DFT results

At the r²SCAN level, Ta5Cr2 (R-3m, #166) (+0.75% isotropic strain within the (0001) plane) shows a D(E) averaged from about 0.2 eV below to about 0.2 eV above E_F of 1.003 states/eV per atom, an E_strain of 1.840 meV/atom and a mean in-plane stress (negative in compression) of 2.344 GPa.

According to GGA-PBEsol, Sc2Ni2Zn (Immm, #71) (at 2 gigapascals) has a D(E) averaged from about 0.2 eV below to about 0.2 eV above E_F of 0.628 states/eV per atom.

According to TM, NaGaAs (C2/m, #12) has a D(E) averaged from about 0.2 eV below to about 0.2 eV above E_F of 0.068 states/eV per atom.

At the r²SCAN level, Lu5Ru4In (P4/mmm, #123) (fixed Sc5Ru4In cell) shows a D(E) averaged from about 0.2 eV below to about 0.2 eV above E_F of 0.518 states/eV per atom, a Voigt–Reuss–Hill shear modulus of 68.98 GPa, a modulus of elasticity (Hill average) of 182.8 GPa, a stiffness matrix element C11 of 279.5 GPa, a stiffness matrix element C12 of 131.4 GPa and a stiffness matrix element C13 of 133.6 GPa.

At the GGA-PBEsol level, BaNi2Ga (P63/mmc, #194) shows a D(E) averaged from about 0.2 eV below to about 0.2 eV above E_F of 0.573 states/eV per atom, a Voigt–Reuss–Hill shear modulus of 26.13 GPa, a modulus of elasticity (Hill average) of 69.65 GPa, a stiffness matrix element C11 of 155.2 GPa, a stiffness matrix element C12 of 70.28 GPa and a stiffness matrix element C13 of 25.39 GPa.

According to HISS, MnRu2Sb (Fm-3m, #225) has a D(E) averaged from about 0.2 eV below to about 0.2 eV above E_F of 0.255 states/eV per atom, an electron spin polarization in an energy window around E_F of 48.85 %, a Voigt–Reuss–Hill shear modulus of 127.5 GPa, a modulus of elasticity (Hill average) of 320.7 GPa, a stiffness matrix element C11 of 378.1 GPa and a stiffness matrix element C12 of 141.8 GPa.

At the r2SCAN+SOC level, Pt2B (P63/mmc, #194) shows a D(E) averaged from about 0.2 eV below to about 0.2 eV above E_F of 0.544 states/eV per atom.

At the r2SCAN+rVV10 level, SbS (P63/mmc, #194) shows a D(E) averaged from about 0.2 eV below to about 0.2 eV above E_F of 0.415 states/eV per atom and an average Fermi velocity of 9.284 10⁵ m/s.

According to PBEsol+SOC, ZrCu2Sb (P63/mmc, #194) has a D(E) averaged from about 0.2 eV below to about 0.2 eV above E_F of 0.589 states/eV per atom.

According to MS1, Hf3S3Se2Te (P3m1, #156) has a D(E) averaged from about 0.2 eV below to about 0.2 eV above E_F of 0.180 states/eV per atom.

According to HSE, CS2 (P-3m1, #164) has a D(E) averaged from about 0.2 eV below to about 0.2 eV above E_F of 0.297 states/eV per atom and an average Fermi velocity of 8.626 10⁵ m/s.

According to optB86b-vdW, Pt2NiSn (P4/mmm) has a D(E) averaged from about 0.2 eV below to about 0.2 eV above E_F of 0.408 states/eV per atom and an average Fermi velocity of 2.283 10⁵ m/s.

According to MGGAC, V5MnFe4 (P4/mmm, #123) (+1.5% isotropic strain within the (001) plane) (remark: doubtful) has a D(E) averaged from about 0.2 eV below to about 0.2 eV above E_F of 0.805 states/eV per atom, an electron spin polarization in an energy window around E_F of 34.23 % and a largest on-site spin moment of 2.067 μB.

According to DFT-LDA, SnS2 (P-6m2) (on the lattice of MoS2) has a D(E) averaged from about 0.2 eV below to about 0.2 eV above E_F of 0.432 states/eV per atom and an average Fermi velocity of 4.360 10⁵ m/s.

At the PBEsol+SOC level, AuCu3-type USn3 (remark: not the ground state) shows a D(E) averaged from about 0.2 eV below to about 0.2 eV above E_F of 1.502 states/eV per atom and a magnitude of the largest atomic orbital magnetic moment of 1.547 μB.

According to GGA-PBEsol, MoAu5 (P-62m) has a D(E) averaged from about 0.2 eV below to about 0.2 eV above E_F of 0.514 states/eV per atom, an electron spin polarization in an energy window around E_F of 15.90 % and a largest on-site spin moment of 0.687 μB.